Simulation summary

Within r²SCAN, La6InAgZn4 (space group I4/mmm) is found to have a mean density of states in a window of roughly ±0.4 eV centred on EF of 0.918 states/eV per atom.

Within HSE, monoclinic Sr5CaAg4Li2 (space group C2/m, no. 12) is found to have a mean density of states in a window of roughly ±0.4 eV centred on EF of 0.676 states/eV per atom.

orthorhombic Ba4Pt2ZnCuSb4 (space group Imm2, no. 44) was studied in r²SCAN+D3(BJ)-ATM, where its mean density of states in a window of roughly ±0.4 eV centred on EF equals 0.210 states/eV per atom.

Within HSE, Sc4HfTiIn6 (space group I4/mmm) (+1.5% biaxial strain in the (001) plane) is found to have a mean density of states in a window of roughly ±0.4 eV centred on EF of 0.414 states/eV per atom, a spin polarisation in the vicinity of the Fermi level of 41.86 % and a largest atomic spin magnetic moment of 1.336 μB.

Within HSE, tetragonal CuAuIn4 (space group P4/mmm, no. 123) is found to have a mean density of states in a window of roughly ±0.4 eV centred on EF of 0.282 states/eV per atom.

MnIn4 (space group Im-3m) was studied in MVS, where its mean density of states in a window of roughly ±0.4 eV centred on EF equals 0.368 states/eV per atom and its largest atomic spin magnetic moment equals 3.055 μB.

Within GGA-PBEsol, monoclinic MgRuO4F (space group C2/m, no. 12) is found to have a mean density of states in a window of roughly ±0.4 eV centred on EF of 0.501 states/eV per atom, a spin polarisation in the vicinity of the Fermi level of 38.94 % and a largest atomic spin magnetic moment of 0.401 μB.

Within r²SCAN+SOC, monoclinic YZrP2 (space group C2/m, no. 12) is found to have a mean density of states in a window of roughly ±0.4 eV centred on EF of 0.363 states/eV per atom.